monoclinic CaSeO3 (calcium selenite) (space group P2_1, monoclinic) by r²SCAN shifted to the HSE06 gap => n(589 nm) at 35° from the a axis 1.69, principal refractive index at 589 nm (axis inclined 15° to c) 1.74, nb(589 nm) 1.78
monoclinic I2NpO8 (space group P2_1/c, monoclinic) by r²SCAN+rVV10 shifted to the HSE06 gap => principal refractive index at 589 nm (axis inclined 56° to c) 1.90, nb(589 nm) 2.08, n(589 nm) at 28° from the a axis 2.08
tetragonal AuIn5Se8 (space group P-42m, tetragonal) by r²SCAN+rVV10 shifted to the HSE06 gap => real part of the refractive index at 589 nm with the electric field perpendicular to c 2.95, n (E ∥ c, λ = 589 nm) 3.09
orthorhombic CsEuBr3 (cesium europium tribromide) (space group Pnma, orthorhombic) by r²SCAN+rVV10 shifted to the HSE06 gap => refractive index along the a axis at 589 nm 1.74, nb(589 nm) 1.74, n (E ∥ c, λ = 589 nm) 1.73
K2NaNbO4 (space group I-4) by r²SCAN shifted to the HSE06 gap => real part of the refractive index at 589 nm with the electric field perpendicular to c 1.72, n (E ∥ c, λ = 589 nm) 1.70
orthorhombic BeCaFNaO6Si2 (space group P2_12_12_1, orthorhombic) by r²SCAN shifted to the HSE06 gap => refractive index along the a axis at 589 nm 1.58, nb(589 nm) 1.59, n (E ∥ c, λ = 589 nm) 1.59 [measured: refractive index = 1.595 (leucophanite, at 589 nm, single listed value)]
trigonal Ag2NaTe2Tl (space group P-3m1, trigonal) by r²SCAN shifted to the HSE06 gap+SOC => real part of the refractive index at 589 nm with the electric field perpendicular to c 3.71, n (E ∥ c, λ = 589 nm) 3.46
tetragonal Br5ClCs2Ru (space group I4mm, tetragonal) by r²SCAN+rVV10 shifted to the HSE06 gap => real part of the refractive index at 589 nm with the electric field perpendicular to c 2.18, n (E ∥ c, λ = 589 nm) 2.26